DFT results

Task: estimate the r2SCAN result for CaIrGe<sub>3</sub> (No. 223).
Answer: magnetic moment per atom 0.00 μB/atom

Q: What does r2SCAN+rVV10 give for BaCaO2 (Pnma, No. 62)?
A: The magnetic moment per atom is 0.00 μB/atom.

Q: What does r2SCAN give for Sc8InS4 (I4/m)?
A: The magnetic moment per atom is 0.00 μB/atom.

Q: What does r2SCAN give for KSc<sub>4</sub>GeAs<sub>2</sub>Te<sub>2</sub> (No. 166)?
A: The magnetic moment per atom is 0.00 μB/atom.